First-principles data

| Compound | Space group | System | Method | Remark | Electron effective mass [m_e] |
|---|---|---|---|---|---|
| monoclinic Hf3Zr2SSe9 | Cm, No. 8 | - | rVV10 | doubtful | 0.51 |
| BiSbSe3 | - | sheet | PBEsol+D3 | - | 0.11 |
| tetragonal Pb4STe2Se | I4/mmm, No. 139 | - | MS1 | - | 0.16 |
| rhombohedral MgCd2ZnS4 | R3m, No. 160 | - | HISS | - | 0.22 |